When a neutral V_As center in CdAs2O6 in P-31m, No. 162 (27-atom cell, from the pure elements) is calculated with DFT-LDA (remark: doubtful: it includes the strain energy of another functional's geometry), the formation energy is 11.84 eV.
We ran PET-OMat-S+D3(BJ) (machine-learned potential) on a neutral Cd vacancy (site 2 of 3) in Cd3ZnS4 in P3m1 (under -2.4% of biaxial strain in the (0001) plane (on the ordered crystal's own axes), 32-atom cell, from the pure elements) and found that its formation energy is 3.01 eV.
When a neutral V_Cd center (next to 3 As, 3 Cd and 1 P) in MgCd2PAs in P3m1, No. 156 (30-atom cell, from the pure elements) is calculated with GGA-PBEsol, the formation energy is 1.08 eV.
We ran MACE-MPA-0 (machine-learned potential) on a neutral V_Bi center (site 2 of 3) in trigonal PtBi2 in P31m, No. 157 (27-atom cell, Pt-rich) and found that its formation energy is 0.90 eV.
When a neutral V_Mg center in spinel MgRh2O4 in Fd-3m, No. 227 (28-atom cell, from the pure elements) is calculated with MACE-MPA-0 (machine-learned potential), the formation energy is 4.55 eV.
When a neutral V_N center in NaNCO in R3m, No. 160 (52-atom cell, from the pure elements) is calculated with r2SCAN meta-GGA, the formation energy is 3.58 eV.
When a neutral V_N center in epsilon-Ti2N in P42/mnm, No. 136 (24-atom cell, Ti-rich) is calculated with GGA-PBEsol, the formation energy is 0.30 eV.
We ran GGA-PBE on a neutral O vacancy (next to 3 Ga and 1 Mg) in inverse spinel MgGa2O4 in Imma (28-atom cell, from the pure elements) and found that its formation energy is 4.70 eV.
We ran r2SCAN+D3(BJ)-ATM on a neutral Mo vacancy in W3MoS7Se in P3m1 (48-atom cell, from the pure elements) (remark: doubtful: it includes the strain energy of another functional's geometry) and found that its formation energy is 7.03 eV.
We ran revPBE+D3(BJ) on a neutral Li_i center in t-Se (27-atom cell, from the pure elements) (remark: doubtful: it includes the strain energy of another functional's geometry) and found that its formation energy is -0.66 eV.
We ran SevenNet-0+D3(BJ) (machine-learned potential) on a neutral Cd interstitial in MgCd3O4 in P-43m (32-atom cell, from the pure elements) and found that its formation energy is 1.83 eV.
When a neutral V_S center (site 1 of 3) in Mo4S3Se5 in P3m1, No. 156 (36-atom cell, from the pure elements) is calculated with r2SCAN meta-GGA (remark: doubtful: it includes the strain energy of another functional's geometry), the formation energy is 3.20 eV.
When a neutral V_Ta center in TaWS4 in P-6m2, No. 187 (24-atom cell, from the pure elements) is calculated with PBE+D3(BJ), the formation energy is 5.57 eV.
We ran DFT-LDA on a neutral Al-on-Sc antisite in ScZnAlO4 in Imma (28-atom cell, from the pure elements) (remark: doubtful) and found that its formation energy is 0.74 eV.
We ran PET-OMAD-S (machine-learned potential) on a neutral V_Zr center in rock-salt ZrN (54-atom cell, N-rich) and found that its formation energy is -0.53 eV.
We ran GGA-PBE on a neutral Li vacancy (next to 3 Fe, 4 Li, 1 Mo and 5 P) in Li4MoFe3P4 in Amm2 (24-atom cell, from the pure elements) and found that its formation energy is 1.48 eV.
We ran PET-OMat-S (machine-learned potential) on a neutral V_Si center (site 1 of 3) in open-framework Si (Si24) in Cmcm, No. 63 (36-atom cell, from the pure elements) and found that its formation energy is 3.31 eV.
When a neutral O_i center in SnSiO4 in Pc, No. 7 (24-atom cell, from the pure elements) is calculated with DFT-LDA (remark: doubtful: it includes the strain energy of another functional's geometry), the formation energy is 0.57 eV.
We ran DFT-LDA on a neutral H_i center in TlGaSe2 in P-6m2, No. 187 (32-atom cell, from the pure elements) (remark: doubtful: it includes the strain energy of another functional's geometry) and found that its formation energy is 0.66 eV.
We ran DFT-LDA on a neutral V_Si center (next to 4 Si) in GeSi3 in Amm2, No. 38 (under +0.75% of biaxial strain in the (11-20) plane, 32-atom cell, Ge-rich) (remark: doubtful: it includes the strain energy of another functional's geometry) and found that its formation energy is 3.45 eV.
Measurements on Ti (P63/mmc) find a vacancy formation energy of 1.27 eV. When a neutral V_Ti center in face-centered cubic Ti (27-atom cell, from the pure elements) is calculated with GFN1-xTB (tight binding), the formation energy is 0.68 eV.
When a neutral Sb_P center in In4PAsSb2 in P3m1, No. 156 (under -0.75% of biaxial strain in the (0001) plane (on the ordered crystal's own axes), 32-atom cell, from the pure elements) is calculated with GGA-PBE (remark: doubtful: it includes the strain energy of another functional's geometry), the formation energy is 0.46 eV.
When a neutral V_Mg center (4-fold site) in Mg3P2 in P-3m1, No. 164 (30-atom cell, Mg-rich) is calculated with MS2 (remark: doubtful: it includes the strain energy of another functional's geometry), the formation energy is 3.43 eV.
We ran GGA-PBEsol on a neutral V_Se center (site 4 of 4) in TaW3Se8 in Pmm2, No. 25 (24-atom cell, from the pure elements) (remark: doubtful: it includes the strain energy of another functional's geometry) and found that its formation energy is 3.32 eV.